Simulation summary

| Crystal | Space group | System | Theory | Remark | Result |
|---|---|---|---|---|---|
| amorphous indium gallium zinc oxide with an atomic ratio of In:Ga:Zn = 3:1:1 | - | In atom (neighbours O at 2.11, 2.16, 2.17, 2.17, 2.22 and 2.35 Å; nearest metal Zn at 2.95 Å; 3.39 Å from the defect) at an O vacancy holding one H (charge 0; as H on metal; the missing O was bonded to 3 In and 1 Ga; nearest metals Ga at 1.6 Å, In at 2.3 Å, In at 2.5 Å, In at 3.6 Å and Ga at 3.8 Å) | r²SCAN | a learned potential made the glass; it may ionize in a larger cell; this form is never the stable one in HSE06 | site-projected s spin magnetisation (PAW sphere) 0.004 electrons; l = 1 projected spin population in the atom's PAW augmentation sphere 0.004 electrons; nd↑ − nd↓ in the atom's PAW sphere 0.002 electrons |
| the gas-phase dissociative electron attachment e⁻ + AlH(NHMe) → Al(NHMe) + H⁻ | - | - | CCSD(T)//ωB97X-D3(BJ) | not checked against measurements | thermochemical threshold at 0 K 1.05 eV |
| tetragonal (P4mm) PbZr0.5Ti0.5O3(001) sandwiched between short-circuited Pt(001) electrodes | - | 17 cation planes thick, ending in (Zr,Ti)O2, ordered alloy, fcc Pt strained to fit the film, abrupt single-domain model | spin-polarized r²SCAN+rVV10 on geometries relaxed without spin | the same calculation in r2SCAN+rVV10 missed its lab check; includes any change in the interface's bonding | electron barrier change ΔΦn upon polarization switching (away from the electrode minus toward it) 0.42 eV |
| AlN (wurtzite), La content 33.3% of cation sites | - | (0001) film, +1% biaxial strain, one Al32La16N48 SQS | r²SCAN | the same calculation in r2SCAN+rVV10 missed its lab check | thickness coupling coefficient kt² 3.6 % |
| gallium nitride (GaN) | - | Re_Ga center | HSE06 | - | dNN(Re–N) at q = +4 1.80 Å; magnitude of the Re displacement from its lattice site for defect charge +4 0.03 Å; dNN(Re–N) at q = +3 1.86 Å; magnitude of the Re displacement from its lattice site for defect charge +3 0.05 Å; dNN(Re–N) at q = +2 1.91 Å; magnitude of the Re displacement from its lattice site for defect charge +2 0.06 Å |
| gaseous Mo(CO)6 | - | 10 Pa partial pressure, N2 buffer gas at 100 Pa | unimolecular rate theory on r²SCAN-D4//PBE0-D3(BJ) | the same calculation in ωB97M-V missed its lab check on main-group rates | log10 of the upper-bound overall first-order rate of one-step unimolecular decomposition in s⁻¹ at 100 °C -5.1; log10 of the upper-bound overall first-order rate of one-step unimolecular decomposition in s⁻¹ at 200 °C 0.0; log10 of the upper-bound overall first-order rate of one-step unimolecular decomposition in s⁻¹ at 300 °C 3.2; log10 of the upper-bound overall first-order rate of one-step unimolecular decomposition in s⁻¹ at 400 °C 5.1; minimum possible temperature for the overall single-step unimolecular decomposition rate to reach 0.01 s⁻¹ 155 °C |
| ZnO (bulk) | P63mc | etch reaction ZnO(s) + 2 Htfac(g) → Zn(tfac)2(g) + H2O(g) (tfac = trifluoroacetylacetonate) | HSE06-D3(BJ)//r²SCAN+rVV10 | only r2SCAN+rVV10 has a lab check's verdict | overall reaction energy, normalized per atom removed 0.27 eV |
| amorphous TiO2 with 4.1 OH per nm² | - | HfCl4 adsorbed on a full inhibitor layer of 3-hexyne (bound by hexyne + H* → C6H11*; 2.7 per nm²), less one molecule per cell,, 1.46 nm² cell | r²SCAN+rVV10 | one patch of a glass that a learned potential made | shortest Cl–Ti distance between the molecule and the surface (Cl in the molecule, Ti in the surface) 2.66 Å; shortest Hf–O distance between the molecule and the surface (Hf in the molecule, O in the surface) 2.13 Å; height of the precursor's Hf relative to the undisturbed layer's topmost non-H atom -2.6 Å; net Bader charge on the adsorbed molecule -0.09 e |
| sublimation Al2(OSiMe3)2Cl4(s) → Al2(OSiMe3)2Cl4(g) | - | molecular crystal in the P21/c structure, primitive cell of 2 formula units | PBE0-D4//rev-vdW-DF2 | the same calculation in rev-vdW-DF2 missed its lab check on differences between like compounds | static sublimation energy without vibrational contributions 106.3 kJ/mol; solid-to-gas enthalpy change at 298 K 101.6 kJ/mol; DFT-D4 dispersion term in the electronic sublimation energy 109.3 kJ/mol |
| amorphous MoO3 with 4.1 × 10¹⁴ OH/cm² (model of Mo native oxide) | - | tricarbonyl(trimethylenemethane)ruthenium adsorbed on a full inhibitor layer of 3-hexyne (bound by hexyne + H* → C6H11*; 2.7 per nm²), 1.46 nm² surface unit cell | optB88-vdW//r²SCAN+rVV10 | not checked against measurements; one patch of a glass that a learned potential made | molecular adsorption energy, E(surface + molecule) − E(surface) − E(molecule) -0.71 eV |
| alpha-alumina | - | N_O center, charge +2, spin 1/2, about C1 symmetry, nucleus: N with 1 O at 1.44 Å and 3 Al at 1.96 to 2.11 Å, part of the defect and with the most spin | HSE06 | - | ¹⁴N isotropic hyperfine coupling constant 31.1 MHz; nitrogen-14 anisotropic hyperfine parameter (A∥ − a)/2 39.4 MHz; CQ(¹⁴N) -7.69 MHz; ηQ 0.54; net unpaired spin inside the atomic Voronoi polyhedron 0.730 electrons; l = 0 projected spin population in the atom's PAW sphere 0.021 electrons |
| Al(dmap)I adsorbed on Al/Ni-terminated NiAl(110) | - | dmap: 1-dimethylamino-2-propoxide | rev-vdW-DF2 | - | d(Al_ads–Ni_surf), shortest 2.31 Å; shortest bond between an Al atom of the adsorbate and an Al atom of the surface 2.86 Å; d(O_ads–Al_surf), shortest 1.95 Å; longest intra-adsorbate C-C bond length 1.53 Å; Al–O bond distance in the adsorbate 1.84 Å; C–O bond distance in the adsorbate 1.44 Å |
| gas-phase reaction GaEt3(NCMe) → GaEt3 + MeCN | - | NCMe: acetonitrile | r²SCAN-D4//PBE0-D3(BJ) | this method missed its lab check | enthalpy of bond dissociation at 298 K 47.1 kJ/mol |
| non-crystalline In-Ga oxide of metal composition In:Ga = 3:1 | - | In atom (bonded to 6 O at 2.11 to 2.61 Å), pristine, quenched model 4 | LAK on r²SCAN geometries | such values missed their lab check, which had only other elements; a learned potential made the glass | ¹¹⁵In C_Q 261 MHz |
| gas-phase reaction AlCl(NH2)2 → AlCl(NH2) + NH2 | - | - | r²SCAN-D4//PBE0-D3(BJ) | not checked against measurements | enthalpy of bond dissociation at 298 K 422.7 kJ/mol |
| uncovered (0001) face of ruthenium | - | band of the C-H stretch of CH3 bonded to N (the 5th highest in wavenumber of 5 such; one mode per cell) at the reacting site after the step Hf(NMe2)4 → Hf(NMe2)3* + NMe2*, 1.0 nm² supercell | PBEsol | such values missed their lab check in r2SCAN+rVV10; the product may have lower forms | harmonic wavenumber 2638 1/cm |
| third intermediate in the aqueous cleavage of the Si-N bond of Si(NH2)2F-NHSiH3 (a cluster model of silicon nitride) by acetic acid | - | 3 further explicit waters, etchant at 1 mol/L, associative path; at this point: adduct | B3LYP-D4/C-PCM | - | Si–N_LG distance (LG: leaving group) 1.714 Å; new-bond length d(Si–O) 1.648 Å; ∠(new bond, bond to LG) 128 ° |
| α-cristobalite SiO2(101) (4.9 single silanols/nm²) | - | ordered monolayer of the silanetriol C12H12O3Si (O-H* + R-Si(OH)3 → O-Si(OH)2R* + H2O, R = biphenyl-4-yl), 2.45 molecules/nm², 1 per cell | rev-vdW-DF2 | this kind of calculation missed its lab check; the silanes aren't cross-linked | coating thickness t (highest atom of the surface before coating to highest atom of the monolayer, H ignored) 6.6 Å |
| Mo3Al | Pm-3n | F_i center, in 1 bar HF + 1 bar H2, provided no compound precipitates | PBEsol on rescaled r²SCAN geometries | not checked against measurements | base-10 logarithm of the solid solubility of fluorine at 100 °C in atoms per matrix atom -59.7; base-10 logarithm of the solid solubility of fluorine at 400 °C in atoms per matrix atom -35.0; base-10 logarithm of the solid solubility of fluorine at 800 °C in atoms per matrix atom -23.5 |
| interstitial O in the subsurface of Si-terminated IrSi(011) | - | axes b < a < c, the most weakly bound atom of an adsorbed layer of 5.1 O atoms/nm² (4 per cell), with the others left on the surface, most stable site 2.15 to 4.3 Å deep | r²SCAN+rVV10 on rescaled rev-vdW-DF2 geometries | the same calculation in rev-vdW-DF2 missed its lab check on pure metals; the layer reconstructs the surface, and other reconstructions may be lower; a whole plane shifted sideways, so it may depend on the slab's size; metastable, as a structure with another adatom moved lies lower; reference state: metastable, as a structure with a displaced host atom lies lower | relative energy vs. surface O 1.90 eV |
| polar orthorhombic (Pca21) Hf0.5Zr0.5O2 with La on 6.25% of the cation sites and compensating vacancies on 1.56% of the O sites | - | (111) film at +2% biaxial strain, one quasi-random Hf15Zr15La2O63 cell, single domain, axis 1 the long one and 3 along the polarization as counted from fluorite | r²SCAN+rVV10 | not checked against measurements | C11 279 GPa; C22 343 GPa; C33 351 GPa; C23 110 GPa; C13 80 GPa; C12 95 GPa |
| amorphous InGaZnO4 of low density (4.75 g/cm³) | - | O atom (bonded to 2 In and 1 Ga at 1.90 to 2.14 Å), defect-free, quenched sample 5 | HSE06 on r²SCAN geometries | such values missed their lab check; a learned potential made the glass | ¹⁷O quadrupole coupling C_Q (eQV_zz/h) 3.34 MHz |
| the gas-phase dissociation WOCl4(NHMe2) → WOCl4 + HNMe2 | - | - | PBE0-D3(BJ)//ωB97X-D3(BJ) | not checked against measurements | dissociation energy at 0 K 1.02 eV |
| Be-substituted rocksalt MgO (2 Be_Mg per 16-f.u. cell) | - | coherent (001) epilayer on NbN, single SQS cell with P1 symmetry | DD-PBE0 on r²SCAN+rVV10 geometries | not checked against measurements | calculated bandgap energy 7.12 eV |